First-principles data

According to HSEsol, the (001) surface of NdP in Fm-3m (5.8 Å film) has an electron affinity χ of 3.74 eV.
According to r²SCAN, the (110) RuNaRb2F6 surface in Fm-3m (6.0 Å thick layer) has an electron affinity χ of 3.25 eV.
According to r²SCAN, a two-dimensional (2D) nanosheet of scandium(III) selenide has an electron affinity χ of 4.85 eV.
According to DFT-LDA, a sheet of Cu2MoSe4 in P-42m (2 layers) has an electron affinity χ of 4.57 eV.
At the GGA-PBEsol level, the (11-20) surface of CsPbTlBr6 in P312 (15.1 Å film) shows an electron affinity χ of 5.24 eV.
At the HSEsol level, a (010) film of In5P4Sb (about 11 Å thick ({110} on the underlying cubic axes)) shows an electron affinity χ of 4.08 eV.
At the HSE level, the (010) V2Sc2O7 surface in C2/m (4.4 Å thick layer) shows an electron affinity χ of 2.02 eV.
At the DFT-LDA level, a two-dimensional (2D) nanosheet of Mn2PbBr6 in C2/m (1 ML) shows an electron affinity χ of 4.50 eV.
At the HSE03 level, the (11-20) Hf2CSe surface in R3m (5.1 Å thick layer) shows an electron affinity χ of 3.58 eV.
At the HSE06+D3 level, a sheet of SbS2 in C2/m (1 layer) shows an electron affinity χ of 3.74 eV.
At the optPBE-vdW level, the (010) Ga2In2STe5 surface in Cm (6.2 Å thick layer) (remark: doubtful: the cells may differ in a second way, such as a distortion that only some of them made, so their differences needn't come from the stated change) shows an electron affinity χ of 4.20 eV.
At the r²SCAN level, the (010) silver aluminium sulfide surface in Pna2_1 (3.9 Å thick layer) shows an electron affinity χ of 3.24 eV.
At the r²SCAN level, a sheet of Hf2Sn2PtSe10 shows an electron affinity χ of 4.91 eV.
At the HSE12 level, a two-dimensional (2D) nanosheet of ZnSn2O3 in Pmn2_1 (1 ML) shows an electron affinity χ of 2.60 eV.
According to GGA-PBEsol, the (010) HgCd4Te5 surface in Cm (4.6 Å thick layer) has an electron affinity χ of 3.48 eV.
At the GGA-PBEsol level, the (11-20) FeCs2F6 surface in P-3m1 (12.2 Å thick layer) shows an electron affinity χ of 5.41 eV.
At the HSE level, the (100) VAgF6 surface in C2/m (11.8 Å thick layer) shows an electron affinity χ of 6.46 eV.
According to HSE06+D3(BJ), a sheet of AsP in C2/m (1 layer) has an electron affinity χ of 3.78 eV.
At the DFT-LDA level, a sheet of Mg2Al2S3Te2 in P-3m1 (1 layer) shows an electron affinity χ of 3.05 eV.
According to HSE, the (100) Al4GaN5 surface in I-4 (3.5 Å thick layer) has an electron affinity χ of 4.53 eV.
According to r2SCAN+D3(BJ), the (001) surface of CsO4Br in I41/amd (7.4 Å film) has an electron affinity χ of 3.11 eV.
According to HISS, the (100) AuKBr3 surface in C2/m (5.4 Å thick layer) has an electron affinity χ of 4.87 eV.
At the HSE12s level, the (100) trirutile-type nickel tantalate surface (7.1 Å thick layer) shows an electron affinity χ of 4.68 eV.
At the GGA-PBEsol level, a slab cut parallel to the (110) plane of tin monoselenide (thickness ≈ 8 Å, S substituted for the outermost Se) shows an electron affinity χ of 3.88 eV.